According to PBEsol, AlB2-type chromium diboride (10$\bar{1}$1) (space group P6/mmm) (7.7 Å slab) has a work function of 5.1 eV. As measured, CrB2 (P6/mmm) has a work function of 3.36 eV.
According to PBEsol, a (110)-oriented film of InCu$_2$Gd (~9 Å thick, outermost Gd replaced by Hf) has a work function of 4.4 eV.